Calculated properties

Task: estimate the r2SCAN result for BeHgCuTe3 in Imm2.
Answer: formation energy from the elements -0.20 eV atom⁻¹

Task: estimate the PBEsol result for BaFe3O4 in Cmmm, orthorhombic.
Answer: formation energy from the elements -1.41 eV atom⁻¹